{"compound": "rhombohedral BaIn₂Sn₂Sb₂ (011̄2) surface", "space_group": "R3̄m, rhombohedral", "method": "r²SCAN", "surface energy per unit area [J/m²]": 0.52}
{"compound": "hexagonal Nb₂Mn₃Be (202̄1) surface", "space_group": "P6₃/mmc, hexagonal", "method": "r²SCAN", "surface energy per unit area [J/m²]": 2.36}
{"compound": "Cr₂GeC MAX phase (101̄2) surface", "method": "r²SCAN", "surface energy per unit area [J/m²]": 1.65}
{"compound": "orthorhombic Mn₃Fe (001) surface", "space_group": "Immm, orthorhombic", "method": "r²SCAN", "surface energy per unit area [J/m²]": 2.14}
{"compound": "tetragonal Mn₃Ir (116) surface", "space_group": "I4/mmm, tetragonal", "method": "r²SCAN", "surface energy per unit area [J/m²]": 2.02}
{"compound": "monoclinic CsFeSe₂ (021) surface", "space_group": "C2/c, monoclinic", "method": "r²SCAN", "surface energy per unit area [J/m²]": 0.33}
{"compound": "hexagonal Zr₃O (112̄0) surface", "space_group": "P6₃22, hexagonal", "method": "r²SCAN", "surface energy per unit area [J/m²]": 1.87}
{"compound": "Hf2MnAl3", "space_group": "R-3m", "system": "(02-21) surface", "method": "r²SCAN", "surface energy per unit area [J/m²]": 1.90}
{"compound": "orthorhombic HfFeP (013) surface", "space_group": "Pnma, orthorhombic", "system": "without spin polarization", "method": "PBEsol", "surface energy per unit area [J/m²]": 2.50}
{"compound": "tetragonal Mn₂CoBe (100) surface", "space_group": "P4₂/mnm, tetragonal", "method": "r²SCAN", "surface energy per unit area [J/m²]": 2.15}
{"compound": "RuOs2O6", "space_group": "P42/mnm", "system": "(102) surface", "method": "r²SCAN", "surface energy per unit area [J/m²]": 1.88}
{"compound": "Sc2Fe3Si", "space_group": "P63/mmc", "system": "(0001) surface", "method": "PBEsol", "surface energy per unit area [J/m²]": 2.29}
{"compound": "Li5SbSe", "space_group": "I41md", "system": "(111) surface", "method": "r²SCAN", "surface energy per unit area [J/m²]": 0.46}
{"compound": "In5SnBi3", "space_group": "P-43m", "system": "(210) surface", "method": "r2SCAN+rVV10", "surface energy per unit area [J/m²]": 0.52}
{"compound": "YMgPTe", "space_group": "Pnma", "system": "(102) surface", "method": "r2SCAN+rVV10", "surface energy per unit area [J/m²]": 0.79}
{"compound": "ScTiFe3Si", "space_group": "P63mc", "system": "(10-13) surface", "method": "r²SCAN", "surface energy per unit area [J/m²]": 2.28}
{"compound": "H6B8O15", "space_group": "Pc", "system": "(010) surface", "method": "r2SCAN+rVV10", "surface energy per unit area [J/m²]": 0.49}
{"compound": "monoclinic MnO (201̄) surface", "space_group": "C2/c, monoclinic", "method": "r²SCAN", "surface energy per unit area [J/m²]": 0.61}
{"compound": "KSiC11NF6", "space_group": "Pm", "system": "(010) surface", "method": "r2SCAN+rVV10", "surface energy per unit area [J/m²]": 0.53}
{"compound": "Ba3Sn4Ge2", "space_group": "Pnma", "system": "(100) surface", "method": "r²SCAN", "surface energy per unit area [J/m²]": 0.44}
{"compound": "dmitryivanovite (CaAl₂O₄)", "system": "(110) surface", "method": "r²SCAN", "surface energy per unit area [J/m²]": 1.50}
{"compound": "tetragonal Si₅C₂O₁₄ (001) surface", "space_group": "P4̄n2, tetragonal", "system": "alternate slab termination", "method": "r²SCAN", "surface energy per unit area [J/m²]": 1.39}
{"compound": "cubic NaFeCr₄S₈ (110) surface", "space_group": "F4̄3m, cubic", "method": "r²SCAN", "surface energy per unit area [J/m²]": 0.65}
{"compound": "Mn9FeZnAl4B10", "space_group": "Amm2", "system": "(104) surface", "method": "r²SCAN", "surface energy per unit area [J/m²]": 1.83}